| formula | space group | case | theory | remark | result |
|---|---|---|---|---|---|
| GeSb<sub>2</sub>Te<sub>4</sub> | - | neutral missing Ge atom (V<sub>Ge</sub>) in a sheet, 28-atom supercell | DFT (PBEsol) | doubtful | work function Φ 4.67 eV |
| SnSSe | P3m1 | sheet, 2 layers | MACE-MPA-0+D3(BJ) (machine-learned potential) | - | energy of cleavage 0.37 J m-2 |
| monoclinic Al<sub>4</sub>As<sub>3</sub>F<sub>3</sub> (010) | Cm | 7.9 Å thin film | HSE06@PBE | - | E<sub>vac</sub> − E<sub>VBM</sub> 6.13 eV |
| rhombohedral Br<sub>6</sub>Cu<sub>2</sub>Re | R-3 | - | rev-vdW-DF2 | - | volume per atom 25.4 Å³/atom |
| orthorhombic CuTi | Amm2 | Ti-site Zr (Zr<sub>Ti</sub>) (site 3 of 3), 8.33% Zr doping | DFT (LDA) | - | density of states within about 0.4 eV of the Fermi energy 0.996 states/eV per atom |
| monoclinic GeMg<sub>2</sub>O<sub>2</sub>Se<sub>2</sub> | Cm | - | DFT (PBEsol) | - | lattice constant a 10.84 Å; unit-cell parameter b 9.210 Å; cell length c 5.604 Å; calculated density 3.696 g/cc; average nearest-neighbor distance 2.001 Å; conventional-cell β 91.80 deg |
| trigonal CNTa<sub>4</sub> | P-3m1 | Ta-site Mo (Mo<sub>Ta</sub>) (next to 3 C), substitution level 1/16 | DFT (r2SCAN) | - | density of states within about 0.4 eV of the Fermi energy 0.361 states/eV per atom |
| tetragonal FeNiSi<sub>2</sub>Y (100) | I-4m2 | 3.8 Å thin film | DFT (PBEsol) | doubtful | surface energy γ 2.20 J m-2 |
| tetragonal Pb<sub>4</sub>S<sub>3</sub>SnTe<sub>2</sub> (010) | I4mm | 9.3 Å thin film | DFT (r2SCAN) | - | surface energy γ 0.18 J m-2 |
| Li2Mg | Cmcm | (100) surface, 7.3 Å film | DFT (PBEsol) | - | density of states within about 0.2 eV of the Fermi energy 0.666 states/eV per atom |
| TiSi2-type Ge<sub>2</sub>Ti (001) | - | 13.1 Å thin film | DFT (PBEsol) | - | surface energy γ 1.76 J m-2 |
| Hf2TiNb3N6 | P3m1 | - | DFT (r2SCAN) | - | lattice constant a 3.018 Å; cell length c 16.39 Å |